Compound, Space group, Functional, Result
UY3Na4Te8, R-3m, r²SCAN+rVV10, closest Y–Te contact distance 3.09 angstrom; closest U–Te contact distance 3.15 angstrom; closest Na–Te contact distance 3.18 angstrom
NaZn13, Fm-3c, r²SCAN, nearest-neighbour Zn–Zn distance 2.53 angstrom; closest Na–Zn contact distance 3.51 angstrom
Ga2Ba3Ge3, Cmcm, r²SCAN, closest Ga–Ge contact distance 2.59 angstrom; closest Ba–Ge contact distance 3.16 angstrom; closest Ba–Ga contact distance 3.40 angstrom
AlPtPdNi, I-4m2, r²SCAN, closest Ni–Pd contact distance 2.60 angstrom; closest Ni–Pt contact distance 2.60 angstrom; closest Pd–Al contact distance 2.60 angstrom
InZnRbBr4, P2_1/m, r²SCAN+rVV10, closest Zn–Br contact distance 2.38 angstrom; closest In–Br contact distance 3.24 angstrom; closest Rb–Br contact distance 3.36 angstrom
SnBa2SbTe5, Cmc2_1, r²SCAN+rVV10, closest Sn–Te contact distance 2.79 angstrom; closest Sb–Te contact distance 2.85 angstrom; closest Ba–Te contact distance 3.46 angstrom
Hg3Te3SO12, P-1, r²SCAN+rVV10, closest S–O contact distance 1.48 angstrom; closest Te–O contact distance 1.86 angstrom; closest Hg–O contact distance 2.09 angstrom
AcYRb2Se4, P2/m, r²SCAN+rVV10, closest Y–Se contact distance 2.91 angstrom; closest Ac–Se contact distance 3.08 angstrom; closest Rb–Se contact distance 3.38 angstrom
Zn7Ir, Fm-3m, r²SCAN, closest Ir–Zn contact distance 2.69 angstrom; nearest-neighbour Zn–Zn distance 2.69 angstrom
CaNi2RhB, P4/mmm, r²SCAN, closest Ni–B contact distance 1.99 angstrom; closest Rh–B contact distance 2.07 angstrom; closest Ca–Rh contact distance 2.81 angstrom
Hf5TaN6, C2/m, r²SCAN, closest Hf–N contact distance 2.23 angstrom; closest Ta–N contact distance 2.27 angstrom
Ir2CoCa2, Immm, r²SCAN, nearest-neighbour Ir–Ir distance 2.47 angstrom; closest Co–Ir contact distance 2.51 angstrom; closest Ca–Ir contact distance 3.05 angstrom
SnNi, P6/mmm, r²SCAN, closest Ni–Sn contact distance 2.62 angstrom
Al3Ir4Sc, P4/mmm, r²SCAN, closest Ir–Al contact distance 2.60 angstrom; closest Sc–Ir contact distance 2.68 angstrom
AlInAg2Pd2Zr2, P-4m2, r²SCAN, closest Pd–Al contact distance 2.78 angstrom; closest Zr–Pd contact distance 2.78 angstrom; closest Zr–Ag contact distance 2.81 angstrom; closest Ag–In contact distance 2.89 angstrom
CoMgGe2, Cmcm, r²SCAN, closest Co–Ge contact distance 2.43 angstrom; closest Mg–Co contact distance 2.58 angstrom
InCa3N3, Cmcm, r²SCAN, closest In–N contact distance 2.09 angstrom; closest Ca–N contact distance 2.31 angstrom
Tl2PaU2Se6, C2/m, r²SCAN+rVV10, closest Pa–Se contact distance 2.88 angstrom; closest U–Se contact distance 2.93 angstrom; closest Tl–Se contact distance 3.28 angstrom
SnRh5Si, P4/mmm, r²SCAN, closest Rh–Si contact distance 2.42 angstrom; nearest-neighbour Rh–Rh distance 2.70 angstrom; closest Rh–Sn contact distance 2.75 angstrom
TiTaNb2, F-43m, r²SCAN, closest Ta–Nb contact distance 2.85 angstrom; closest Ti–Nb contact distance 2.85 angstrom; closest Ti–Ta contact distance 2.85 angstrom
GaVTi2, P4_2/mmc, r²SCAN, nearest-neighbour Ti–Ti distance 2.47 angstrom; nearest-neighbour V–V distance 2.51 angstrom; closest V–Ga contact distance 2.79 angstrom
CaSrN, P2_1/m, r²SCAN+rVV10, closest Ca–N contact distance 2.42 angstrom; closest Sr–N contact distance 2.58 angstrom
BaTeSe2, P2/m, r²SCAN+rVV10, closest Te–Se contact distance 2.82 angstrom; closest Ba–Se contact distance 3.39 angstrom
rhodium orthovanadate (RhVO4), Cmmm, r²SCAN, closest V–O contact distance 1.87 angstrom; closest Rh–O contact distance 1.97 angstrom
NiPdSi2, P21/m, r²SCAN, closest Ni–Si contact distance 2.27 angstrom; closest Pd–Si contact distance 2.43 angstrom
NpLaN3, Pnma, r²SCAN, closest Np–N contact distance 2.04 angstrom; closest La–N contact distance 2.49 angstrom
Co2AgCsCl8, P1, r²SCAN+U+rVV10, closest Co–Cl contact distance 2.18 angstrom; closest Ag–Cl contact distance 2.62 angstrom; closest Cs–Cl contact distance 3.62 angstrom
CaLiSi2, Pnma, r²SCAN, nearest-neighbour Si–Si distance 2.35 angstrom; closest Li–Si contact distance 2.65 angstrom; closest Ca–Si contact distance 3.08 angstrom
TlNa2SbSe4, I-4m2, r²SCAN+rVV10, closest Sb–Se contact distance 2.82 angstrom; closest Tl–Se contact distance 2.85 angstrom; closest Na–Se contact distance 2.89 angstrom
MgSr7, Fm-3m, r²SCAN, closest Sr–Mg contact distance 4.19 angstrom; nearest-neighbour Sr–Sr distance 4.19 angstrom
BaLaZnRuO6, P1, r²SCAN, closest Ru–O contact distance 1.94 angstrom; closest Zn–O contact distance 2.07 angstrom; closest La–O contact distance 2.46 angstrom; closest Ba–O contact distance 2.63 angstrom
VTiRbS4, Cm, r²SCAN, closest Ti–S contact distance 2.39 angstrom; closest V–S contact distance 2.43 angstrom; closest Rb–S contact distance 3.27 angstrom